First-principles data

LaMgPdSn2 (I-4m2) by r²SCAN -> states at Fermi level with spin-orbit coupling 0.26 per eV per atom